1. NiSSe (P2_1/c): DFT (PBEsol) density of states within about 0.4 eV of the Fermi level 0.678 states/eV per atom
2. LaNaNbO6Sc (C2/m), Ba_La, 1 in 4: DFT (PBE) net spin moment of the cell 0.998 μB, largest spin moment on one atom 0.174 μB
3. B6Mg2Y (P2/m): DFT (PBEsol) density of states within about 0.4 eV of the Fermi level 0.203 states/eV per atom
4. GeSi7 (Cm): DFT (PBEsol) volume 20.3 Å³/atom